With DFT-r2SCAN, we obtain for B2 ruthenium aluminide (remark: not checked against measurements) a (ħω_p)² of 64.3 eV². With r2SCAN with spin–orbit coupling, we obtain for orthorhombic Ni3Sb (in the setting with a < b) (remark: not checked against measurements) a squared Drude plasma frequency (ħω_p)² along a of 32.9 eV², a squared Drude plasma frequency (ħω_p)² along b of 17.2 eV² and a squared Drude plasma frequency (ħω_p)² along c of 24.2 eV². With DFT-r2SCAN, we obtain for ZrAu3 (Pmmn) (in the setting with a < b) (remark: not checked against measurements) a squared Drude plasma frequency (ħω_p)² along a of 16.6 eV², a squared Drude plasma frequency (ħω_p)² along b of 29.2 eV² and a squared Drude plasma frequency (ħω_p)² along c of 13.3 eV². With RPBE, we obtain for Ta2Be (I4/mcm) (remark: not checked against measurements) a squared Drude plasma frequency (ħω_p)² along a of 15.0 eV² and a squared Drude plasma frequency (ħω_p)² along c of 22.3 eV². Calculations on A15 Mo3Ge with RPBE (remark: not checked against measurements) yield a (ħω_p)² of 30.1 eV². With RPBE, we obtain for Cd3In (Pm-3m) (remark: not checked against measurements; the lattice has imaginary phonons at 295 K in one or more functionals) a (ħω_p)² of 70.7 eV². With DFT-r2SCAN, we obtain for B2 MgAg (remark: not checked against measurements) a (ħω_p)² of 74.4 eV². With DFT-PBEsol, we obtain for L12 LuGa3 (remark: not checked against measurements) a (ħω_p)² of 54.1 eV².